Calculated properties

r2SCAN+rVV10 gives the reaction O-H* + Hf(NMe2)4 → O-Hf(NMe2)3* + HNMe2 (Hf(NMe2)4 = tetrakis(dimethylamido)hafnium) at a full inhibitor layer of 1-hexyne (bound by BuCCH + OH* → C6H9* + H2O; 5.0 per nm²), less one molecule per cell, on amorphous HfO2 with 6.7 OH per nm² (1.19 nm² cell) (remark: a surface atom is drawn up, over an unknown barrier; an unconfirmed saddle; one patch of a glass that a learned potential made) a reacting H-N distance at the transition state of 1.47 Å, a reacting Hf-O distance at the transition state of 2.20 Å, a reacting O-H distance at the transition state of 1.11 Å and a reacting Hf-N distance at the transition state of 2.25 Å.